La2 O5 Sr2 (No. 64), gap: HSE06, wavelength: 2000, pitch: 900, height: 1000 by Meep, on r2SCAN+rVV10 with the gap of HSE06 → metalens zone efficiency at 2000 nm 25.6 %